Calculated properties

bare Ni(111) surface, surface Ni atom (bonded to 9 Ni, and to Mo of the adsorbate; level with the adsorbate-free surface's top heavy atom) beside the adsorbed product of the step MoO2Cl2 → MoO2Cl* + Cl*, coverage 1.20 per nm² by RPBE ΔSCF on r²SCAN+rVV10 geometries (remark: its lab check passed, but had no case like this; its calibration, in a metal, may not carry over; the product may have lower forms; about the mean of a spin-split line) → Ni 2p3/2 BE (vs. EF, one-point calibration to experiment) 852.52 eV
clean germanium (100) surface with p(2×2) dimer buckling, band of the rock of CH3 bonded to Si (the highest in wavenumber of 3 such; 3 modes per cell) at the reacting site after the step SiMe3(NMe2) → SiMe3* + NMe2*, 1.3 nm² cell by DFT-PBEsol (remark: the product may have lower forms) → harmonic freq. (intensity-weighted avg.) 813 1/cm